Q: What does golden rule with model ε(q) on k·p from HSE with spin-orbit coupling, exact exchange interpolated by composition give for AlIn3Sb4 at a strain of +1%?
A: The log10 of the direct hole Auger coefficient Cp is -29.59 cm⁶/s.